La4Pt (space group I4/m), Zn incorporated on the Pt sublattice (Zn(Pt)), 1/5 substitution
functional: optB88-vdW
remark: doubtful: it includes the strain energy of another functional's geometry
substitution energy E_sub: 1.53 eV

Rh3Ga5 (space group P-1), Cd incorporated on the Ga sublattice (Cd(Ga)) (site 3 of 5), 1/20 substitution
functional: hybrid DFT (HSE06)
substitution energy E_sub: 1.11 eV

Sc3In2GaN6 (space group Pm), Zr incorporated on the Sc sublattice (Zr(Sc)) (site 3 of 3), 1/12 substitution
functional: DFT (LDA)
remark: doubtful: it includes the strain energy of another functional's geometry
substitution energy E_sub: 0.62 eV

MnRhP (space group P-62m), As substituting for P (next to 3 Mn and 6 Rh), 1 in 9
functional: DFT (r2SCAN)
substitution energy E_sub: 0.78 eV